Computed values

Q: What does PBE+U give for rhombohedral lanthanum ferrite (R-3c, no. 167)?
A: The net magnetization is 0.00 μ_B/atom.
In the lab, LaFeO3 (orthorhombic perovskite, Pnma) shows a saturation moment per atom of 0.0088 μB (single crystal, in a saturating field, weak ferromagnetic moment of canted antiferromagnet, bulk).

Task: estimate the r2SCAN result for rutile VO2 (P42/mnm) (-0.8% biaxial strain in the (100) plane).
Answer: calculated bandgap 0.00 eV
In the lab, unstrained VO2 (P21/c) shows a band gap of 0.6 eV.

Task: estimate the PBE result for tetragonal B2AsSb (P-4m2, no. 115).
Answer: Debye temperature from elastic constants 547.4 K

Q: What does PET-OMat-S (machine-learned potential) give for orthorhombic Ga3As2Sb (Imm2, no. 44)?
A: The Debye temperature from elastic constants is 290.7 K.

Q: What does PBEsol give for orthorhombic Fe2MoB4 (Immm, no. 71) (uniaxially strained by +0.75% along [001])?
A: The density of states within about 0.2 eV of the Fermi energy is 0.541 states/eV per atom, the degree of spin polarisation around EF is -62.90 %, the largest local magnetic moment (spin contribution) is 0.732 Bohr magnetons, the strain-induced change in total energy is 0.696 meV/atom and the uniaxial stress σ (positive in tension) is 3.628 GPa.

Task: estimate the PBEsol result for orthorhombic HfTiO4 (Cmmm, no. 65).
Answer: volumetric mass density 7.087 g/cm3, mean nearest-neighbour (NN) spacing 1.982 Å, lattice parameter a 6.616 Å, unit-cell parameter b 6.665 Å, cell length c 3.086 Å and mean bond length between the Ti site and its 6 nearest neighbours 1.976 Å
In experiments on HfTiO4 (Pbcn), the density is 7.21 g/cm³.

Q: What does PET-MAD-S 1.6+D3(BJ) (machine-learned potential) give for monoclinic ZnCdSeTe (Pm, no. 6) (+2% (001) biaxial strain)?
A: The strain-induced change in total energy is 5.136 meV/atom and the average in-plane stress (σxx + σyy)/2 (tensile > 0) is 1.450 GPa.

Q: What does PBEsol give for Sn2TaGeO8 (Pmm2)?
A: The cell volume per atom is 11.1 Å3/atom.

Q: What does PBEsol give for a sheet of VSnSe3S (-0.8% biaxial strain in its plane)?
A: The mean nearest-neighbour (NN) spacing is 2.446 Å, the out-of-plane distance between the outermost atoms is 3.109 Å, the minimum first-shell distance around S is 2.282 Å and the maximum distance from S to its first-shell neighbors is 2.282 Å.

Task: estimate the SevenNet-l3i5 (machine-learned potential) result for tetragonal GaMn2CrN (P42/mmc, no. 131).
Answer: cell volume per atom 11.0 Å3/atom

Q: What does PBEsol give for sulvanite Cu3NbS4 (P-43m) (+2% uniaxial strain along [001])?
A: The calculated bandgap is 1.59 eV.

Task: estimate the LDA result for rhombohedral Sn2CuAgNi4 (R-3m, no. 166) (+2.25% axial strain along [0001] at fixed cross-section).
Answer: density of states within about 0.2 eV of the Fermi energy 0.529 states/eV per atom